AlCaGaZn2(100) slab (space group Imm2), 12.2 Å thick
functional: DFT (r2SCAN)
remark: doubtful
electronic density of states near the Fermi level (within about 0.2 eV): 0.392 states/eV per atom